Crystal & Space group & Case & Method & Remark & Result \\
\hline
cubic zinc-blende ZnO with 25% of the cations substituted by Na and 25% by Al & - & no applied stress, one SQS realization with cell contents Zn$_{24}$Na$_{12}$Al$_{12}$O$_{48}$ & DFT-PBEsol & not checked against measurements & unit-cell edge length a 4.589 Å \\
HfO$_{4}$Zr & Pc & complex of Al on the Hf site and Ta on the Hf site (AlHf–TaHf), polar orthorhombic phase, Hf and Zr in alternate (001) planes, charge -1, spin 1/2, about C1 symmetry, nucleus: Zr with 7 O at 2.08 to 2.29 Å, 3.39 Å from the atom with the most spin & PBEsol on HSE06 geometries & hardly checked against measurements for such a metal; the isotropic part lacks core polarization & Zr-91 spin-dipolar hyperfine constant A$_{dip}$ (A∥ = A$_{iso}$ + 2A_dip) 1.11 MHz \\
homogeneous gas reaction RhCl3 + GeH3 → RhCl2 + GeH3Cl (abstraction route) & - & - & PW6B95-D3(BJ)//ωB97X-D3(BJ) & the same calculation in ωB97M-V missed its lab check on activation energies; a ground state's spin is unsure & relative enthalpy of the transition state at 298 K, doublet path, step 1/2, versus separated reactants -225.5 kJ mol⁻¹ \\
OH-covered a-SiO$_{2}$ with 4.1 OH sites per nm² & - & reaction O-H* + O-Y(OH)2* → (O)2Y(OH)* + H2O (condensation; following O-H* + YCp3 → O-Y(C5H5)2* + CpH and then O-Y(C5H5)2* + H2O → O-Y(C5H5)(OH)* + CpH and then O-Y(C5H5)(OH)* + H2O → O-Y(OH)2* + CpH; the grafted Y is bonded to two O and one OH of the surface), lateral cell size 1.45 nm² & r2SCAN+rVV10 & a surface group had already gained or lost an atom, unlike in the equation; one patch of a glass that a learned potential made; the starting fragment isn't quite the equation's & saddle-point distance R(H···O) of the bond formed in the reaction 1.35 Å; saddle-point distance R(Y···O) of the bond formed in the reaction 2.46 Å; saddle-point distance R(O···H) of the bond broken in the reaction 1.11 Å; saddle-point distance R(Y···O) of the bond broken in the reaction 2.25 Å; lower bound on the imaginary frequency of the transition state 359 cm-1 \\
elementary step HCHO* ⟶ CH$_{2}$* + O* on a Ru(0001) surface precovered with trimethylenemethane, C(CH2)3, at 2.9 nm⁻² & - & 1.02 nm² cell, tmm: trimethylenemethane & optB88-vdW//rev-vdW-DF2 & the same calculation in rev-vdW-DF2 missed its lab check on clean surfaces' barriers; any barrier to entering the layer is left out & saddle-point energy with respect to the gaseous reactant 0.10 eV \\
bare (0001) β-Si$_{3}$N$_{4}$ & - & Si atom (bonded to 3 H and N) of intact adsorbed SiH3(NiPr2), θ = 0.67 nm⁻² & HSE06 ΔSCF on r2SCAN+rVV10 geometries & not checked against measurements; the surface is metastable, as it has a lower form; at best metastable, as a reacted form is lower & shift in Si 2p3/2 binding energy from that of Si bonded to 3 H and N in SiH$_{3}$(NiPr$_{2}$) vapor 1.30 eV \\
otherwise clean GaSb(110) & - & reaction C2H5* → H* + C2H4(g) (β-hydride elimination; the group's β H atom goes to a surface Sb atom that is three or more bonds from its site) at two bonded surface atoms (Ga-C2H5 and bare Sb), 1.58 nm² cell & r2SCAN+rVV10 & not checked against measurements; the path ends above the lowest product, and the step's own rise may be far lower & overall activation energy, largest rise from any state to a later one, with desorption included 2.10 eV \\
a-Ga-Zn-O (cation ratio Ga:Zn = 5:1) & - & O atom (bonded to 3 Ga; 3.05 Å from the defect) at an O vacancy (charge 0; the missing O was bonded to 3 Ga; nearest metals Ga at 1.6 Å, Ga at 1.7 Å, Ga at 2.3 Å, Ga at 3.2 Å and Ga at 3.3 Å) & HSE06 on r2SCAN geometries & such values missed their lab check; a learned potential made the glass; includes a lasting rearrangement of the glass & ¹⁷O QCC (C_Q) 6.22 MHz \\
interstitially incorporated P in amorphous Ti$_{35}$Al$_{15}$N$_{50}$ & - & largest interstitial voids as initial sites, relaxed, arithmetic mean over sites & RPBE on r2SCAN geometries & not checked against measurements; a learned potential made the glass & solution energy relative to bulk P 0.13 eV \\
NiSi$_{2}$ & Fm$\bar{3}$m & Rh diffusion via vacancies, substitutional on the Si site, paired with V_Si & DFT-r2SCAN & - & net atomic charge of Rh from Bader analysis, lowest-energy state -0.63 e; local magnetic moment on Rh in the most stable configuration 0 Bohr magnetons; defect-induced volume change upon relaxation, lowest-energy state -11.7 Å^3; minimum Rh-Si distance in the ground state 2.52 Å; minimum Rh-Ni distance in the ground state 2.57 Å \\
the reaction Mo(HBr)(NH)Br3* → Mo(NH)Br3* + HBr* on Mo/N-terminated β-Mo2N(001) & - & - & rev-vdW-DF2 & - & Mo–Br distance in the transition state, breaking bond 4.00 Å; ν‡ (magnitude of the imaginary frequency, fixed slab) 17 cm-1; net adsorbate charge at the transition state from Bader analysis -1.41 e; E$_{ZPE}$(TS) − E$_{ZPE}$(IS) -0.02 eV \\
initially bare Si(100), with buckled dimers (p(2×2)), after adding 10.2 Cl per nm² & - & one impact of a neutral 35 eV Ar atom, incident along the normal, aimed at a point 0.1 Å from the middle of the widest gap between the top atoms, on a line that passes 0.29 Å from Cl 1.1 Å below the top and 0.60 Å from Si 3.0 Å below the top, slab at 0 K, depths below the host's highest atom, negative above it & r2SCAN molecular dynamics & one trajectory, not a mean & increase in potential energy at t = 1 fs -0.01 eV; increase in potential energy at t = 6 fs 0.08 eV; increase in potential energy at t = 11 fs 1.16 eV; increase in potential energy at t = 16.3 fs 7.73 eV; increase in potential energy at t = 21.5 fs 18.14 eV; increase in potential energy at t = 24.8 fs 15.39 eV \\